formula & space group & system & theory & remark & result \\
\hline
Cd$_{3}$PbSe$_{2}$S$_{2}$ & Cm & - & hybrid DFT (HSE06) & - & average volume per atom 28.4 A^3/atom \\
BaSrBiF2 & I4mm & (100) surface, 4.1 Å film & DFT (PBEsol) & doubtful & mean density of states in a window of roughly ±0.2 eV centred on E$_{F}$ 0.467 states/eV per atom \\
In2Al5As6Sb & Cm & neutral Al-on-As antisite (site 1 of 6), 42-atom cell & DFT (PBEsol) & doubtful: the moment doesn't fit the electron count, so bands are partly filled on this k-mesh & calculated E$_{gap}$ (HOMO-LUMO) 0.000 eV \\
Bi$_{3}$Ca$_{4}$SbO$_{14}$ & C2/m & - & hybrid DFT (HSE06) & - & average volume per atom 13.8 A^3/atom \\